DFT results

With r2SCAN molecular dynamics, we obtain for the recoil ejection of Cu from the surface of clean Cu(111) + 6.1 O/nm² (0 K, 0.66 nm² cell, Cu kicked outward along the normal, 9 Cu-Cu and 1 Cu-O bonds to the surface, 1.13 Å below the topmost atom) (remark: this method missed its lab check on differences between elements' cohesive energies; it probably has to squeeze past another atom; from the kinematics of one elastic head-on hit from behind, so not a sputtering threshold) an E_min for He ions to deliver the threshold recoil of 31.2 eV, an E_min for Ne ions to deliver the threshold recoil of 9.51 eV, an E_min for Ar ions to deliver the threshold recoil of 7.34 eV, an E_min for Kr ions to deliver the threshold recoil of 7.09 eV, an E_min for Xe ions to deliver the threshold recoil of 7.92 eV and a minimum incident electron energy to transfer the threshold recoil energy of 172 keV.